{"compound": "SiH3(NMe2) adsorbed on AlN(10-10), with one NH2 on each top Al and one H on each top N", "system": "coverage 1.08 × 10¹⁴ cm⁻², molecular state", "method": "r2SCAN+rVV10", "shortest N-H···N hydrogen bond length, from surface H to acceptor N [Å]": 2.32, "largest Δd(Si-H) on adsorption [Å]": -0.014, "largest Δd(Si-N) on adsorption [Å]": 0.010}